compound  case  theory  remark  result
gaseous GeCl3Br  name: bromotrichlorogermane  binary-encounter-Bethe (BEB) theory on G0W0 levels//ωB97X-D3(BJ)  this method missed its lab check  total electron-impact ionization cross section at the peak 16.8 Å²
bare TiO2(110) in the rutile structure  ordered monolayer of the thiol C12H10S (R-SH → RS* + H*, R = biphenyl-4-yl, H* on a surface anion), 2.61 molecules per nm², 1 per cell  optB88-vdW on rev-vdW-DF2 geometries  not checked against measurements; sensitive to the slab's thickness  SAM formation energy per molecule vs the unfunctionalized surface and gas-phase precursor (negative if exothermic) -1.76 eV